Computed values

Compound & Space group & Functional & Heat of formation [eV/atom] \\
\hline
TaMo2Be2 & P4/mbm & DFT (r2SCAN) & -0.27 \\
FeZnF₄ & No. 13 & r²SCAN+U & -2.56 \\
Ta₂SbS₁₀ & No. 18 & r²SCAN+D4 & -0.54 \\
In₂SbTe & No. 123 & r²SCAN+rVV10 & -0.25 \\